First-principles data

Within GGA-PBEsol, the Al vacancy on the Al termination of C2/m-phase CuAl(110) (ideally cleaved surface, lowest-energy termination, cell angle β = 125°) (remark: not checked against measurements; a lower form of the defect may exist; this ideal face wouldn't be stable in equilibrium) is found to have an effective formation energy with chemical potentials set by the stoichiometric bulk crystal at 300 °C of 0.23 eV.